DFT results

crystal; case; theory; remark; result
polar orthorhombic (Pca21) Hf0.5Zr0.5O2 with Ca on 6.25% of the cation sites and Ta on 12.5% of the cation sites; stress-free, one quasi-random Hf13Zr13Ta4Ca2O64 cell; DFT-LDA; -; "εr^S (static, mean) 23.9; static dielectric constant along the long a axis at fixed strain 21.0; static dielectric constant along b at fixed strain 26.5; εcc(0) at fixed strain, c being the polar axis 24.1"
oxygen-deficient Sc-doped rutile TiO2 (2 Ti-site Sc and 1 O vacancy in 24 f.u.); lowest-energy ordering found, stress-free lattice, symmetry P1, ideal rutile axes chosen so that a ≤ b, single domain, mechanically clamped response at 0 K; GGA-PBEsol; "the same calculation in r2SCAN+rVV10 missed its lab check; a very soft mode makes the permittivity uncertain along one axis; the cell is polar, so this may be a frozen ferroelectric's response; undoped rutile TiO2 comes out much too soft"; "mean static dielectric constant ε0 409; static dielectric tensor component εaa 209; static relative permittivity along the b axis 195; c-axis static dielectric constant 820"